First-principles data

When HfN3NbTi (P-3m1, #164) (P-3m1 order with 33% unlike pairs) is calculated with PET-OMat-S (machine-learned potential), the formation energy per atom is -1.51 eV per atom.
When Nb2CN (Cmmm) (Cmmm order) is calculated with r2SCAN meta-GGA (remark: doubtful: it includes the strain energy of another functional's geometry), the formation energy per atom is -0.95 eV per atom.
We ran SevenNet-l3i5 (machine-learned potential) on GeSi3VW (P4mm, #99) and found that its formation energy per atom is -0.28 eV per atom.
When Hf2O6PbSr (P4/mmm, #123) is calculated with SevenNet-0 (machine-learned potential), the formation energy per atom is -2.99 eV per atom.
When As2Ga3P (P3m1, #156) is calculated with SCAN (remark: doubtful: it includes the strain energy of another functional's geometry), the formation energy per atom is -0.40 eV per atom.
When LaNO2Ti (I2_12_12_1, #24) is calculated with DFT (PBE), the formation energy per atom is -2.69 eV per atom.
We ran PBE+U on Rb5FeO4 (Pmn21) and found that its formation energy per atom is -1.46 eV per atom.
We ran DFT (PBEsol) on TaNb4C5 (Amm2) and found that its formation energy per atom is -0.22 eV per atom.
We ran DFT (PBEsol) on NbO6Sr2Ti (P4/mmm, #123) and found that its formation energy per atom is -3.14 eV per atom.
When CaGa2Zn2 (P4/nmm, #129) is calculated with AM05, the formation energy per atom is -0.34 eV per atom.
We ran DFT (PBE) on AlLiO6Ti2 (Pmm2, #25) and found that its formation energy per atom is -2.73 eV per atom.
We ran DFT-LDA on NaSe3Ta (R3c, #161) and found that its formation energy per atom is -0.73 eV per atom.